First-principles data

Compound & Space group & System & Method & Calculated bandgap energy [eV] \\
\hline
Pb2SnSTeSe & Cm & - & DFT (r2SCAN) & 0.3 \\
Sr4PbSe5 & I4/m & (100) surface, 4.9 Å film & HISS+SOC & 1.1 \\